Calculated properties

DFT-r2SCAN predicts that gamma-magnesium orthogermanate has a total magnetic moment per atom of 0.00 μ_B/atom. DFT-r2SCAN predicts that Ga<sub>2</sub>Ti<sub>5</sub>N [I4/mmm] has a total magnetic moment per atom of 0.00 μ_B/atom. DFT-r2SCAN gives YHfN2F [P-3m1] a total magnetic moment per atom of 0.00 μ_B/atom. DFT-r2SCAN predicts that Ti<sub>2</sub>Ge [P-62m] has a total magnetic moment per atom of 0.00 μ_B/atom. DFT-r2SCAN gives HfNF [P2<sub>1</sub>/m] a total magnetic moment per atom of 0.00 μ_B/atom. DFT-r2SCAN predicts that Nb<sub>2</sub>PS [P-6m2] has a total magnetic moment per atom of 0.00 μ_B/atom. DFT-r2SCAN predicts that Ga<sub>16</sub>CdHg<sub>7</sub>O<sub>32</sub> [P-43m] has a total magnetic moment per atom of 0.00 μ_B/atom. DFT-PBEsol predicts that DyScRu4Si2C2 [Amm2, #38] (remark: 4f moments left out) has a total magnetic moment per atom of 0.00 μ_B/atom. DFT-r2SCAN predicts that Al<sub>3</sub>NiY<sub>3</sub>Si<sub>2</sub> [P-62m] has a total magnetic moment per atom of 0.00 μ_B/atom. DFT-r2SCAN gives T2-Ta5SiB2 [I4/mcm] a total magnetic moment per atom of 0.00 μ_B/atom. DFT-r2SCAN gives BeGeAs<sub>2</sub> [I-42d] a total magnetic moment per atom of 0.00 μ_B/atom. DFT-r2SCAN predicts that pyrochlore yttrium hafnate [Fd-3m] has a total magnetic moment per atom of 0.00 μ_B/atom. DFT-PBEsol gives double perovskite MgCa<sub>2</sub>TeO<sub>6</sub> a total magnetic moment per atom of 0.00 μ_B/atom. DFT-r2SCAN predicts that spinel Sn<sub>2</sub>GeN<sub>4</sub> has a total magnetic moment per atom of 0.00 μ_B/atom. DFT-r2SCAN predicts that Th<sub>3</sub>GeO<sub>4</sub> [R-3m] has a total magnetic moment per atom of 0.00 μ_B/atom. DFT-r2SCAN predicts that NbZr<sub>3</sub>N [Pm-3m] has a total magnetic moment per atom of 0.00 μ_B/atom. DFT-r2SCAN gives rock-salt ScSb [Fm-3m] a total magnetic moment per atom of 0.00 μ_B/atom. DFT-r2SCAN predicts that SnGa<sub>2</sub>BeP<sub>4</sub> [P-42m] has a total magnetic moment per atom of 0.00 μ_B/atom. DFT-r2SCAN predicts that AlPtHo [P-62m] (remark: 4f moments left out) has a total magnetic moment per atom of 0.00 μ_B/atom. r2SCAN+rVV10 gives w-boron nitride [P6<sub>3</sub>mc] a total magnetic moment per atom of 0.00 μ_B/atom. DFT-r2SCAN predicts that Nb<sub>2</sub>YRb<sub>2</sub>CsO<sub>8</sub> [P-3m1] has a total magnetic moment per atom of 0.00 μ_B/atom. DFT-r2SCAN gives Nb<sub>2</sub>YK<sub>2</sub>CsO<sub>8</sub> [P-3m1] a total magnetic moment per atom of 0.00 μ_B/atom. DFT-r2SCAN gives V<sub>3</sub>MgO<sub>4</sub> [C2/m] a total magnetic moment per atom of 0.00 μ_B/atom. DFT-r2SCAN predicts that BeZr<sub>3</sub>B<sub>5</sub> [Cmcm] has a total magnetic moment per atom of 0.00 μ_B/atom.